{"compound": "Sn diffusion along the Cu(111)/Ti-terminated TiN(111) coincidence interface", "system": "matched at 4:3 surface cells, rotated by 30°, TiN strained by -2.4% and -2.4%", "method": "PBEsol", "remark": "the same calculation in r2SCAN missed its lab check; an idealized interface", "energy of the substitutional Sn above the most stable state of Sn there [eV]": 0.00, "energy of the pair of substitutional Sn and a vacancy on Cu sites above the most stable state of Sn there [eV]": 0.49}